Computed values

compound & symmetry & system & theory & magnetic moment per atom [μ_B/atom] \\
\hline
cubic Co (cobalt) & No. 225 & (110) surface plane, film 10.0 angstroms in thickness & GGA-PBE & 1.70 \\